Computed values

Crystal; Space group; Theory; Remark; Mixing enthalpy with respect to Pna21 MgSiN₂ and Pna21 MgGeN₂ [meV/atom]
Mg4Si3GeN8; P1; HSEsol; doubtful: it includes the strain energy of another functional's geometry; 3.354
Mg₄SiGe₃N₈; P1; optB88-vdW; doubtful: it includes the strain energy of another functional's geometry; 5.001